Computed values

sinoite (Si₂N₂O), antisite O on the N sublattice, charge -2, spin 1/2, about C1 symmetry, nucleus: Si with 2 O at 1.71 to 1.75 Å and 2 N at 1.75 to 1.81 Å, 2.83 Å from the atom with the most spin by DFT-HSE06 (remark: this charge is never the stable one) -> Voronoi spin population of the atom 0.186 electrons, s contribution to the site's PAW-sphere spin magnetisation 0.035 electrons, Np↑ − Np↓ in the atom's PAW sphere 0.052 electrons, integrated d spin density inside the atomic PAW sphere 0.019 electrons
Mo(CO)₄ + CO dissociation channel of the isolated Mo(CO)₅ molecule by B2GP-PLYP-D3(BJ)//ωB97X-D3(BJ) (remark: not checked against measurements) -> bond dissociation energy D_0 1.67 eV
Ru(cyclo[C(CHCH3)CHCHCHCHCH]) adsorbed on Ru(0001) by optB88-vdW//rev-vdW-DF2 (remark: the same calculation in rev-vdW-DF2 missed its lab check) -> formation energy relative to Ru(s), CH₄(g) and H₂(g) 6.77 eV
La-doped HfO₂/SiO₂ bilayer on the Si(001) substrate, mean line of the regular O atoms inside the amorphous SiO2 on the channel's lower face in a stack by PBEsol on HSE06 geometries (remark: one small model of the interface) -> 1σ site-to-site variation in initial-state ΔBE(O 1s) 0.18 eV
gaseous GaCl2(dmae), name: dichloro(2-dimethylaminoethoxo)gallium by binary-encounter-Bethe (BEB) theory on Hartree-Fock orbitals with an ωB97M-V threshold (remark: not checked against measurements) -> total electron-impact ionization cross section at 70 eV 21.3 Å², total electron-impact ionization cross section at 100 eV 21.1 Å², total electron-impact ionization cross section at 200 eV 17.2 Å², total electron-impact ionization cross section at 500 eV 10.4 Å², total electron-impact ionization cross section at 1000 eV 6.42 Å²
one magnesium atom on free-standing graphene with a double vacancy whose 4 edge atoms are replaced by oxygen by rev-vdW-DF2 on r2SCAN+rVV10 geometries (remark: the same calculation in r2SCAN+rVV10 missed its lab check; the top is a crossing of two electronic states; may not be converged) -> energy of the transition state for crossing the sheet, with the free atom as zero -0.19 eV, energy difference between the penetration transition state and an adatom on the pristine sheet, positive if the transition state is higher -0.04 eV
platinum (111) substrate carrying an adsorbed layer of atomic iodine, cell cross-section 1.29 nm^2 by harmonic free energies on RPBE//rev-vdW-DF2 (remark: rough, and ignores reactions) -> θeq(200 °C, 10 Pa I2) 4.7 per nm², θeq(300 °C, 10 Pa I2) 3.1 per nm², θeq(400 °C, 10 Pa I2) 3.1 per nm²
interstitial H in amorphous In-Ga-Zn oxide (In:Ga:Zn = 2:1:3) by DD-PBE0 (remark: a learned potential made the glass; not checked against measurements; some of its traps are shallow in r2SCAN, and may ionise in a larger cell) -> standard deviation of the (+1/-1) charge transition level over sites 0.21 eV, spread (1σ) of the +1/-1 defect transition level over sites, once any downhill hop has occurred in each charge state 0.22 eV